Calculated properties

formula  symmetry  functional  result
Ta₁₀Ge₇  P3̄1m, trigonal  r2SCAN  average Bader volume per Ta atom 15.4 Å³; average Bader volume per Ge atom 18.0 Å³
Zn₈Rh₂Ni  Immm, orthorhombic  r2SCAN  average Bader volume per Ni atom 13.4 Å³; average Bader volume per Rh atom 17.8 Å³; average Bader volume per Zn atom 12.6 Å³
MnLaO₄  I4₁/amd, tetragonal  r2SCAN+U  average Bader volume per La atom 17.8 Å³; average Bader volume per Mn atom 7.8 Å³; average Bader volume per O atom 16.0 Å³
Sc6RuAl3  P21/m  r2SCAN  average Bader volume per Sc atom 13.0 Å³; average Bader volume per Ru atom 32.2 Å³; average Bader volume per Al atom 29.2 Å³
C₄H₄N₈  P2₁/c, monoclinic  r2SCAN+rVV10  average Bader volume per C atom 8.0 Å³; average Bader volume per H atom 5.1 Å³; average Bader volume per N atom 13.1 Å³
Mn3Si  I4/mmm  r2SCAN  average Bader volume per Mn atom 11.2 Å³; average Bader volume per Si atom 14.6 Å³
ScMg2Rh  I4/mmm  r2SCAN  average Bader volume per Sc atom 12.7 Å³; average Bader volume per Mg atom 15.7 Å³; average Bader volume per Rh atom 33.1 Å³
Gd₂BaSi₃O₁₀  P2₁/m, monoclinic  r2SCAN  average Bader volume per Ba atom 25.3 Å³; average Bader volume per Gd atom 14.8 Å³; average Bader volume per Si atom 2.8 Å³; average Bader volume per O atom 15.9 Å³
CuMgSr  P6̄2m, hexagonal  r2SCAN  average Bader volume per Sr atom 21.6 Å³; average Bader volume per Mg atom 15.1 Å³; average Bader volume per Cu atom 40.5 Å³
MgSiTeO6  P-31c  r2SCAN  average Bader volume per Mg atom 5.0 Å³; average Bader volume per Si atom 2.5 Å³; average Bader volume per Te atom 8.3 Å³; average Bader volume per O atom 12.7 Å³
RuNiNb₆  Pm3̄, cubic  r2SCAN  average Bader volume per Nb atom 15.9 Å³; average Bader volume per Ni atom 16.9 Å³; average Bader volume per Ru atom 21.2 Å³
CoSm₂Ge₂  C2/m, monoclinic  r2SCAN  average Bader volume per Sm atom 20.2 Å³; average Bader volume per Co atom 15.9 Å³; average Bader volume per Ge atom 24.2 Å³
SnRhTi  P6₃/mmc, hexagonal  r2SCAN  average Bader volume per Ti atom 11.3 Å³; average Bader volume per Rh atom 20.2 Å³; average Bader volume per Sn atom 18.9 Å³
Ir₁₂RhCo₃  P4/mmm, tetragonal  r2SCAN  average Bader volume per Co atom 9.3 Å³; average Bader volume per Rh atom 12.5 Å³; average Bader volume per Ir atom 14.9 Å³
Ga₃NbHf₄  I4/mcm, tetragonal  r2SCAN  average Bader volume per Hf atom 16.7 Å³; average Bader volume per Nb atom 18.1 Å³; average Bader volume per Ga atom 21.5 Å³
Ag₂BaF₆  C2/c, monoclinic  r2SCAN  average Bader volume per Ag atom 17.4 Å³; average Bader volume per Ba atom 24.8 Å³; average Bader volume per F atom 15.5 Å³
CrFeCoO₄  Imma, orthorhombic  r2SCAN+U  average Bader volume per Co atom 8.6 Å³; average Bader volume per Fe atom 9.7 Å³; average Bader volume per Cr atom 7.5 Å³; average Bader volume per O atom 11.8 Å³
La3Co3Au  P21/m  r2SCAN  average Bader volume per La atom 27.0 Å³; average Bader volume per Co atom 16.7 Å³; average Bader volume per Au atom 37.1 Å³
Y3ZnGa3Ge2  P-62m  r2SCAN  average Bader volume per Y atom 16.2 Å³; average Bader volume per Zn atom 17.1 Å³; average Bader volume per Ga atom 20.5 Å³; average Bader volume per Ge atom 26.3 Å³
In₂Rh₃Nb₂  R3̄m, rhombohedral  r2SCAN  average Bader volume per Nb atom 14.1 Å³; average Bader volume per Rh atom 19.1 Å³; average Bader volume per In atom 20.5 Å³
Fe₇Ti₄Ge₆  Im3̄m, cubic  r2SCAN  average Bader volume per Ti atom 10.3 Å³; average Bader volume per Fe atom 12.8 Å³; average Bader volume per Ge atom 17.0 Å³
Pd₂Mg₃Ca  P6/mmm, hexagonal  r2SCAN  average Bader volume per Ca atom 16.4 Å³; average Bader volume per Mg atom 9.2 Å³; average Bader volume per Pd atom 40.6 Å³
Ga₇Rb  R3̄m, rhombohedral  r2SCAN  average Bader volume per Rb atom 28.3 Å³; average Bader volume per Ga atom 21.6 Å³
LaB₁₂H₁₂  P31c, trigonal  r2SCAN  average Bader volume per La atom 23.4 Å³; average Bader volume per B atom 6.6 Å³; average Bader volume per H atom 10.5 Å³
Rh₅Mn₃  Amm2, orthorhombic  r2SCAN  average Bader volume per Mn atom 10.5 Å³; average Bader volume per Rh atom 15.7 Å³
Au2GaBi  C2/m  r2SCAN  average Bader volume per Au atom 23.8 Å³; average Bader volume per Ga atom 14.0 Å³; average Bader volume per Bi atom 25.1 Å³
Nb₃Sc₂Si₄  P2₁/c, monoclinic  r2SCAN  average Bader volume per Sc atom 11.2 Å³; average Bader volume per Nb atom 15.7 Å³; average Bader volume per Si atom 20.4 Å³
Al₂MnLi₃O₆  P1̄, triclinic  r2SCAN+U  average Bader volume per Li atom 2.9 Å³; average Bader volume per Mn atom 9.0 Å³; average Bader volume per Al atom 3.4 Å³; average Bader volume per O atom 15.2 Å³
Sn₃IrRh₄Sr₂  P4̄m2, tetragonal  r2SCAN  average Bader volume per Sr atom 18.3 Å³; average Bader volume per Rh atom 22.2 Å³; average Bader volume per Ir atom 23.3 Å³; average Bader volume per Sn atom 21.4 Å³
MnCuAl2  P4/mmm  r2SCAN  average Bader volume per Mn atom 15.6 Å³; average Bader volume per Cu atom 17.6 Å³; average Bader volume per Al atom 10.1 Å³
WNb₃  Fm3̄m, cubic  r2SCAN  average Bader volume per Nb atom 16.0 Å³; average Bader volume per W atom 21.3 Å³
Ca2SnBi6  C2/m  r2SCAN+rVV10  average Bader volume per Ca atom 15.1 Å³; average Bader volume per Sn atom 31.5 Å³; average Bader volume per Bi atom 36.0 Å³